Calculated properties

compound & symmetry & functional & result \\
\hline
Mn2GaCr3Se8 & R-3m, rhombohedral & r2SCAN & bulk modulus 72 GPa \\
Lu3GeSe2 & Immm, orthorhombic & r2SCAN & resistivity at 300 K of a square wire 8 nm wide in r2SCAN 29.4 μΩ cm \\
Cs2SrCdBiAs & P4/nmm & HSE06 & calculated band gap 0.00 eV \\
TiV2O7 & P1 & r2SCAN+U, harmonic & lowest optical phonon at Γ (negative if imaginary) by r2SCAN+U 62 cm⁻¹; highest phonon at Γ without the LO shift by r2SCAN+U 1063 cm⁻¹; lowest phonon among the waves that double the cell (negative if imaginary) by r2SCAN+U 24 cm⁻¹; most imaginary phonon (negative, or 0 if there is none) by r2SCAN+U 0 cm⁻¹; top of the phonon spectrum by r2SCAN+U 1064 cm⁻¹; mean phonon frequency by r2SCAN+U 402 cm⁻¹ \\